cubic SiC (silicon carbide) (#216), As replacing C at the coherent twin interface with (111) twin plane, rotation twin, q = +1
functional: r2SCAN meta-GGA
remark: not checked against measurements
segregation energy (on the site nearest the fault plane, negative if bound, from the side of the polar fault on which the guest's energy is lower): 0.020 eV
segregation energy (on the lowest site near the fault, negative if bound, from the side of the polar fault on which the guest's energy is lower): -0.041 eV

cubic ZnSe (zinc selenide) (#216), interstitial He atom at a coherent twin interface on the (111) plane, rotation twin, q = 0
functional: HSE06 on r2SCAN geometries
remark: not checked against measurements
segregation energy (on the lowest site in the fault, negative if bound): -0.140 eV

cubic InP (indium phosphide) (#216), Sn substituting for P at an intrinsic stacking fault (ISF) on (111), charge state -1
functional: r2SCAN (VASP)
remark: not checked against measurements; uncertain by about 0.005 eV from the potential step across the fault
segregation energy (on the site nearest the fault plane, negative if bound, from the side of the polar fault on which the guest's energy is lower): 0.017 eV
segregation energy (on the lowest site near the fault, negative if bound, from the side of the polar fault on which the guest's energy is lower): 0.006 eV

hexagonal Ru (ruthenium) (#194), Cd replacing Ru at the peak of the γ-surface path for a 1/3[-12-10] displacement on (10-10)
functional: RPBE on r2SCAN geometries
remark: not checked against measurements; the reference site may not be converged
segregation energy (on the site nearest the fault plane, negative if bound): -0.698 eV

tetragonal WSi₂ (tungsten disilicide) (#139), Ni replacing W at a stacking fault with (110) fault plane, rigid-body shift (1/4)[1-11]
functional: RPBE on r2SCAN geometries
remark: not checked against measurements
segregation energy (on the site nearest the fault plane, negative if bound): 0.351 eV
segregation energy (on the lowest site near the fault, negative if bound): -0.341 eV

cubic AlSb (aluminum antimonide) (#216), Zr substituting for Al at an intrinsic stacking fault (ISF) on (111), charge state +1
functional: PBEsol on rescaled r2SCAN geometries (VASP)
remark: not checked against measurements; uncertain by about 0.005 eV from the potential step across the fault
segregation energy (on the site nearest the fault plane, negative if bound, from the side of the polar fault on which the guest's energy is lower): -0.099 eV

hexagonal ZnO (zinc oxide) (#186), Al_Zn at the (11-20) prismatic stacking fault, fault vector 1/2[1-101], defect charge q = +1
functional: HSE06 on r2SCAN geometries
remark: not checked against measurements
segregation energy (on the site nearest the fault plane, negative if bound): 0.068 eV
segregation energy (on the lowest site near the fault, negative if bound): -0.113 eV

cubic Ir (iridium) (#225), Li substituting for Ir at an intrinsic stacking fault (ISF) on (111)
functional: RPBE on r2SCAN geometries
remark: not checked against measurements
segregation energy (on the site nearest the fault plane, negative if bound): -0.360 eV

cubic GaP (gallium phosphide) (#216), Mn substituting for Ga at an intrinsic stacking fault (ISF) on (111), charge state -1
functional: HSE06 on r2SCAN geometries (VASP)
remark: not checked against measurements; uncertain by about 0.005 eV from the potential step across the fault
segregation energy (on the site nearest the fault plane, negative if bound, from the side of the polar fault on which the guest's energy is lower): -0.034 eV

hexagonal AlN (aluminum nitride) (#186), (0001) intrinsic stacking fault of type I2 with an Li interstitial, charge state +1
functional: HSE06 on r2SCAN geometries
remark: not checked against measurements
segregation energy (on the lowest site in the fault, negative if bound, from the side of the polar fault on which the guest's energy is lower): -0.232 eV

single Nb-for-Si substitution 0.6 Å under the mixed Co–Si termination of CoSi(100)
functional: rev-vdW-DF2
remark: this method missed its lab check on pure metals
segregation energy (from the like site 4.4 Å deep, negative if this site is favored): -0.52 eV

cubic Rh (rhodium) (#225), V substituting for Rh at an intrinsic stacking fault (ISF) on (111)
functional: PBEsol on r2SCAN geometries
remark: not checked against measurements
segregation energy (on the site nearest the fault plane, negative if bound): -0.165 eV

N_Ni defect 1.4 Å beneath the Al-terminated (100) surface of NiAl, optimized geometry has N off its nominal site
functional: rev-vdW-DF2
remark: this method missed its lab check on pure metals
segregation energy (from the like site 4.3 Å deep, negative if this site is favored): -2.23 eV

orthorhombic TiSi₂ (titanium disilicide) (#70), Ge replacing Ti at a stacking fault with (001) fault plane, fault vector 1/4[110], cell axes ordered b < a < c
functional: PBEsol on r2SCAN geometries
remark: not checked against measurements
segregation energy (on the site nearest the fault plane, negative if bound): -0.271 eV
segregation energy (on the lowest site near the fault, negative if bound): -0.260 eV

cubic Cu (copper) (#225), Cl replacing Cu at the peak of the γ-surface path for a 1/2[1-10] displacement on (110)
functional: r2SCAN meta-GGA
remark: not checked against measurements
segregation energy (on the site nearest the fault plane, negative if bound): -0.743 eV

cubic RuAl (ruthenium aluminide) (#221), Ni_Al at the (112) APB, R = 1/2[11-1], after in-plane sliding away from the ideal structure
functional: RPBE on r2SCAN geometries
remark: not checked against measurements
segregation energy (on the site nearest the fault plane, negative if bound): -0.686 eV

cubic GaSb (gallium antimonide) (#216), Mn substituting for Ga at an intrinsic stacking fault (ISF) on (111), charge state -1
functional: r2SCAN meta-GGA
remark: not checked against measurements
segregation energy (on the site nearest the fault plane, negative if bound, from the side of the polar fault on which the guest's energy is lower): -0.014 eV

ZnTe (F-43m), Co on Zn's site at the coherent twin boundary on (111), a rotation twin, charge 0
functional: PBEsol on r2SCAN geometries
remark: not checked against measurements
segregation energy (on the site nearest the fault plane, negative if bound): 0.029 eV
segregation energy (on the lowest site near the fault, negative if bound): 0.002 eV

Ge (Fd-3m), Se on Ge's site at the intrinsic stacking fault on (111), charge 0
functional: r2SCAN (VASP)
remark: not checked against measurements; the reference site may not be converged
segregation energy (on the site nearest the fault plane, negative if bound): -0.306 eV
change in the fault energy per 1% of sites (estimated for a dilute random solution): -11.3 mJ/m²

InAs (F-43m), Ga on In's site at the antiphase boundary on (110), after sliding sideways from the ideal structure, charge 0
functional: HSE06 on r2SCAN geometries
remark: not checked against measurements; the reference site may not be converged
segregation energy (on the site nearest the fault plane, negative if bound): -0.058 eV

P_Ni substitutional defect in the first atomic layer of the Ni-terminated δ-Ni₂Si(100) surface, unit cell with b < a < c
functional: r2SCAN+rVV10 on rescaled rev-vdW-DF2 geometries
remark: the same calculation in rev-vdW-DF2 missed its lab check on pure metals; metastable, as the impurity lies lower away from the site
segregation energy (from the like site 4.4 Å deep, negative if this site is favored): -2.72 eV

single W-for-Ti substitution 1.1 Å under the mixed Si–Ti termination of Ti₅Si₃(0001)
functional: r2SCAN+rVV10 on rescaled rev-vdW-DF2 geometries
remark: the same calculation in rev-vdW-DF2 missed its lab check on pure metals; the slab may have a lower magnetic state; reference state: not fully relaxed
segregation energy (from the like site 3.8 Å deep, negative if this site is favored): 0.09 eV

cubic CdTe (cadmium telluride) (#216), Fe replacing Cd at the coherent twin interface with (111) twin plane, rotation twin, q = +1
functional: HSE06 on r2SCAN geometries
remark: not checked against measurements
segregation energy (on the site nearest the fault plane, negative if bound, from the side of the polar fault on which the guest's energy is lower): 0.005 eV

cubic Mo (molybdenum) (#229), Os replacing Mo at the coherent twin interface with (112) twin plane
functional: RPBE on r2SCAN geometries
remark: not checked against measurements
segregation energy (on the site nearest the fault plane, negative if bound): -0.363 eV
segregation energy (on the lowest site near the fault, negative if bound): -0.380 eV

cubic W (tungsten) (#229), Si replacing W at the peak of the γ-surface path for a 1/2[1-11] displacement on (110)
functional: PBEsol on r2SCAN geometries
remark: not checked against measurements
segregation energy (on the site nearest the fault plane, negative if bound): -0.801 eV

cubic C (carbon) (#227), Al replacing C at the coherent twin interface with (111) twin plane, charge state -1
functional: PBEsol on r2SCAN geometries
remark: not checked against measurements
segregation energy (on the site nearest the fault plane, negative if bound): -0.262 eV
segregation energy (on the lowest site near the fault, negative if bound): -0.324 eV

cubic AlAs (aluminum arsenide) (#216), Sb substituting for Al at an intrinsic stacking fault (ISF) on (111), charge state 0
functional: PBEsol on r2SCAN geometries
remark: not checked against measurements
segregation energy (on the site nearest the fault plane, negative if bound): -0.225 eV

Sn in place of one Ni atom 1.7 Å below the Ni/Si-terminated NiSi(111) surface, axes b < a < c, Sn relaxes off the site
functional: RPBE on rescaled rev-vdW-DF2 geometries
remark: the same calculation in rev-vdW-DF2 missed its lab check on pure metals; metastable, as the impurity lies over 1 eV lower away from the site; reference state: metastable, as a structure with a displaced host atom lies over 1 eV lower
segregation energy (from the like site 4.0 Å deep, negative if this site is favored): -1.02 eV

P in place of one Nb atom 1.2 Å below the Si-terminated NbSi2(10-12) surface, P relaxes off the site
functional: RPBE on rescaled rev-vdW-DF2 geometries
remark: the same calculation in rev-vdW-DF2 missed its lab check on pure metals; reference state: metastable, as a structure with a displaced host atom lies lower
segregation energy (from the like site 4.1 Å deep, negative if this site is favored): -1.91 eV

Ag (Fm-3m), P on Ag's site at the intrinsic stacking fault on (111)
functional: PBEsol on rescaled r2SCAN geometries (VASP)
remark: not checked against measurements
segregation energy (on the site nearest the fault plane, negative if bound): -0.071 eV

hexagonal Os (osmium) (#194), (0001) intrinsic stacking fault of type I2 with an H interstitial
functional: RPBE on r2SCAN geometries
remark: not checked against measurements
segregation energy (on the lowest site in the fault, negative if bound): -0.217 eV

cubic Si (silicon) (#227), Sb replacing Si at the coherent twin interface with (111) twin plane, charge state +1
functional: HSE06 on r2SCAN geometries (VASP)
remark: not checked against measurements
segregation energy (on the site nearest the fault plane, negative if bound): -0.041 eV